ordered MnS0.5Se0.5 (space group C2/m, monoclinic); mBJ; magnetization M: 0.00 μB/atom
Ni3Co3Fe2 (space group P4mm, tetragonal); PBEsol; magnetization M: 1.49 μB/atom
Al2YTiO6 (space group P-3m1, trigonal), +2.25% shear deformation between [1-100] and [0001]; WC; magnetization M: 0.10 μB/atom
ordered W0.5Mo0.5VO5, free-standing 2D crystal, both in-plane lattice constants changed by +1%; PBE; magnetization M: 0.14 μB/atom